{"formula": "the reaction SiClF3* → SiF3* + Cl* on Si-terminated tetragonal WSi2(112)", "xc": "harmonic transition-state theory on RPBE//rev-vdW-DF2", "remark": "the reactant is unbound in this method, so this means little", "decadic logarithm of the forward rate coefficient in s⁻¹ at 200 °C": 4.7, "decadic logarithm of the forward rate coefficient in s⁻¹ at 300 °C": 6.0, "decadic logarithm of the forward rate coefficient in s⁻¹ at 400 °C": 6.9}
{"formula": "reaction Ru(acac)(CO)* → Ru(acac)* + CO* on Ru(0001)", "case": "acac: acetylacetonate", "xc": "harmonic transition-state theory on rev-vdW-DF2", "remark": "this method missed its lab check on barriers", "decadic logarithm of the forward rate coefficient in s⁻¹ at 200 °C": 10.5, "decadic logarithm of the forward rate coefficient in s⁻¹ at 300 °C": 10.7, "decadic logarithm of the forward rate coefficient in s⁻¹ at 400 °C": 10.9, "lg(k_rev/s⁻¹) at 300 °C, site-normalised, unit coverages": 11.2}
{"formula": "the reaction CH3NH2* → CH3NH* + H* on Ir(111)", "xc": "harmonic transition-state theory on r2SCAN+rVV10//rev-vdW-DF2", "remark": "the same calculation in rev-vdW-DF2 missed its lab check on barriers", "decadic logarithm of the forward rate coefficient in s⁻¹ at 200 °C": 1.5, "decadic logarithm of the forward rate coefficient in s⁻¹ at 300 °C": 3.5, "decadic logarithm of the forward rate coefficient in s⁻¹ at 400 °C": 4.9, "lg(k_rev/s⁻¹) at 300 °C, site-normalised, unit coverages": 4.7, "log10 of the reaction probability per incident gas molecule at 300 °C": 0.0}
{"formula": "TiH(NH)* fragmentation step giving TiH* + NH* on a TiN(100) slab with an N/Ti mixed termination", "xc": "harmonic transition-state theory on rev-vdW-DF2", "remark": "this method missed its lab check on barriers", "decadic logarithm of the forward rate coefficient in s⁻¹ at 200 °C": -14.1, "decadic logarithm of the forward rate coefficient in s⁻¹ at 300 °C": -9.5, "decadic logarithm of the forward rate coefficient in s⁻¹ at 400 °C": -6.2, "lg(k_rev/s⁻¹) at 300 °C, site-normalised, unit coverages": 11.1}